DFT results

r²SCAN+D3(BJ) predicts that CdZn₃Se₂Te₂ (R3m, #160) ([112̄0] axis strained uniaxially by +2.25%) has an E_strained − E_unstrained of 2.454 meV per atom and an applied uniaxial stress (σ > 0 for tension) of 1.298 GPa.

GFN1-xTB (tight binding) predicts that 2H-SiC (P63mc) (+0.8% biaxial strain in the (11-20) plane) has an E_strained − E_unstrained of 2.051 meV per atom and a mean in-plane normal stress in the tension-positive convention of 3.615 GPa.

DFT-r2SCAN predicts that Rh₄Bi₄Se₃S (R3, #146) ([112̄0] axis strained uniaxially by +0.8%) has an E_strained − E_unstrained of 0.630 meV per atom and an applied uniaxial stress (σ > 0 for tension) of 1.191 GPa.

OFR2 predicts that HfSiO4 (I41/amd) (+3% biaxial strain in the (001) plane, other dimensions held) has an E_strained − E_unstrained of 26.80 meV per atom and a mean in-plane normal stress in the tension-positive convention of 12.60 GPa.

DFT-r2SCAN gives ZnPbF₆ (R3̄, #148) ([11̄00] axis strained uniaxially by +1%) an E_strained − E_unstrained of 0.127 meV per atom and an applied uniaxial stress (σ > 0 for tension) of 0.285 GPa.

rev-vdW-DF2 gives rhombohedral dibismuth tritelluride (R3̄m, #166) ([112̄0] axis strained uniaxially by +1.5%) an E_strained − E_unstrained of 1.098 meV per atom and an applied uniaxial stress (σ > 0 for tension) of 0.649 GPa.

PET-OMat-S (machine-learned potential) gives ZrCoAs (F4̄3m, #216) (-2.4% biaxial strain parallel to (001)) an E_strained − E_unstrained of 18.66 meV per atom and a mean in-plane normal stress in the tension-positive convention of -7.913 GPa.

PET-OMAD-S (machine-learned potential) gives Sr₂AsBr (R3̄m, #166) (+1.2% biaxial strain parallel to (0001)) an E_strained − E_unstrained of 1.721 meV per atom and a mean in-plane normal stress in the tension-positive convention of 0.714 GPa.